Formula; Space group; System; Theory; Remark; Isotropic ⁹¹Zr HFCC [MHz]
m-zirconium dioxide; -; La incorporated on the Zr sublattice (LaZr), charge 0, spin 1/2, about C1 symmetry, nucleus: Zr with 7 O at 2.01 to 2.34 Å, 2.12 Å from the atom with the most spin; DD-PBE0 on HSE06 geometries; "a lower, rearranged state exists; the isotropic part is numerically unsure by about 3 MHz; the isotropic part lacks core polarization"; 13.6
HfZrO4; Pc; F on O's site next to a vacancy of O, polar orthorhombic phase, Hf and Zr in alternate (001) planes, charge 0, spin 1/2, on the O site with 2 Hf and 1 Zr at a mean 2.11 Å and the O site with 2 Hf and 2 Zr at a mean 2.19 Å, about C1 symmetry, nucleus: Zr with 6 O at 2.07 to 2.25 Å, with the most spin; r2SCAN on HSE06 geometries; "hardly checked against measurements for such a metal; much of the isotropic part may be the PAW potential's error; the isotropic part is numerically unsure by about 3 MHz; the orbital term is left out, and may be large; the isotropic part lacks core polarization; in a test radical the isotropic part was over 25% off the all-electron value"; 21.6